First-principles data

Formula	System	Functional	Remark	Solute segregation energy from its most stable site in bulk W to the most favourable segregation site (negative for exothermic segregation) [eV]
Ru solute at the Σ9 (114)[1$\bar{1}$0] STGB in bcc W	solute coverage of 1.17 nm⁻²	DFT (PBEsol)	the same calculation in r2SCAN missed its lab check	-1.42